Computed values

1. alpha-aluminum(III) oxide [R-3c], complex of the O self-interstitial and Si replacing Al (O_i–Si_Al), charge 0, spin 1/2, about C1 symmetry, nucleus: O with 1 Si at 1.70 Å and 3 Al at 1.90 to 2.02 Å, 2.08 Å from the atom with the most spin: PBEsol on HSE06 geometries (remark: this charge is never the stable one) isotropic ¹⁷O HFCC -43.4 MHz, ¹⁷O anisotropic HFCC A_aniso (A∥ = A_iso + 2A_aniso) -8.62 MHz, quadrupolar coupling constant χ of oxygen-17 2.02 MHz, net spin within the atom's Voronoi cell 0.051 electrons
2. monoclinic hafnium(IV) oxide [P21/c], complex of S replacing O and Ba replacing Hf (S_O–Ba_Hf), charge -1, spin 1/2, on the O site with 3 Hf at a mean 2.08 Å, about C1 symmetry, nucleus: O with 4 Hf at 2.14 to 2.29 Å, 2.89 Å from the atom with the most spin: PBEsol on HSE06 geometries (remark: this charge is never the stable one) isotropic ¹⁷O HFCC -5.13 MHz, ¹⁷O anisotropic HFCC A_aniso (A∥ = A_iso + 2A_aniso) -2.27 MHz, quadrupolar coupling constant χ of oxygen-17 -1.02 MHz, net spin within the atom's Voronoi cell 0.014 electrons